Computed values

At the r²SCAN level, Hf2N (space group P42/mnm) shows a net magnetic moment μ of 0.00 μB/atom.

According to r²SCAN, IrOsSc2 (space group Fm-3m) has a bulk modulus of 179 GPa.

According to r²SCAN, In4Sb3N (space group P-43m) has a bulk modulus of 54 GPa.

At the r²SCAN level, a (110)-oriented Fe2SmSiC surface (space group Cmcm) shows a work function φ of 2.74 eV.

At the r²SCAN level, a (114)-oriented ZnAu3Pd4 surface (space group I4/mmm) (remark: on (114)) shows a H2S dissociation barrier starting from the gas-phase molecule at the r2SCAN level of 0.00 eV.

At the HSE06 level, IrFeO4 (space group I41md) shows a cell volume per atom of 10.5 A^3/atom.

According to r²SCAN, BiNiPr (space group F-43m) has a cell volume per atom of 24.4 A^3/atom.

At the r²SCAN level, Al5MgO7N (space group R3m) shows a net magnetic moment μ of 0.00 μB/atom.

At the r²SCAN level, Sn2Ni2NbSc (space group I-42d) shows a cell volume per atom of 18.2 A^3/atom.

According to HSE06, Ge2ON2 (space group Cmc21) has a theoretical minimum vertical gap between the valence and conduction bands of 4.51 eV and a theoretical Eg (with SOC) of 4.36 eV.

At the r²SCAN level, the (10-1) surface of Mn5Ga (space group C2/m) shows a surface formation energy of 1.60 J/m2.

At the r²SCAN level, Zn3La4O9 (space group Pnma) shows an energy to create one oxygen vacancy on a crystal facet of 5.01 eV.

According to r2SCAN+rVV10, the (170) surface of Mg4CdSe5 (space group Cmc21) has a surface formation energy of 0.57 J/m2.

At the r²SCAN level, a (100)-oriented xenotime-type DyAsO4 surface (remark: 4f levels left out) shows an E_vac − E_VBM of 7.80 eV.

At the HSE06 level, Nd3NS3 (space group Pnma) (remark: 4f levels left out) shows a theoretical minimum vertical gap between the valence and conduction bands of 1.91 eV.

At the r²SCAN level, a (101)-oriented Al2Au2Ce surface (space group P4/nmm) shows a surface formation energy of 1.35 J/m2.

At the the study of a defect (r2SCAN+rVV10, against HSE06's band edges) level, interstitial Zn in Ag2SnTe2S (space group Cmc21) shows a defect formation energy E_f (EF at midgap, most favorable chemical potentials) of 1.91 eV and an interstitial E_f at EF = Eg/2 (elemental chemical potential) of 0.39 eV.

At the r²SCAN level, Zr5Sb4 (space group I4/m) shows a D_calc of 6.43 g/cm^3, a cohesive energy (E_coh) of 4.94 eV atom⁻¹ and a D(EF) of 0.745 per eV per atom.

According to r²SCAN, a C interstitial defect in Zr4GaN3 (space group P63/mmc) has an interstitial carbon binding energy of -1.57 eV, a relaxation volume of one C interstitial of 5.8 Å3 and a ΔM_tot of the cell on adding one C atom of 0.00 μ_B.

According to r²SCAN, PbB4O7 (space group Pmn21) has a bulk modulus of 159 GPa.

According to r2SCAN+rVV10, La5Mo2O12 (space group C2/m) has a bulk modulus of 150 GPa.

According to r²SCAN, Al8Si (space group I4/mmm) has a D_calc of 2.88 g/cm^3, an E_compound − E_competing phases of 64 meV atom⁻¹, a cohesive energy (E_coh) of 3.65 eV atom⁻¹ and a D(EF) of 0.38 per eV per atom.

At the G0W0 with the Bethe-Salpeter equation (from r2SCAN) level, LuYO4 (space group Cm) shows an energy of the lowest-lying direct excitonic state at the G₀W₀+BSE level of 4.92 eV and a theoretical exciton binding energy Eb accounted for in the optical band gap of 1.65 eV.

According to r²SCAN, a (110)-oriented Tc2WHf surface (space group Fm-3m) has a surface formation energy of 2.95 J/m2.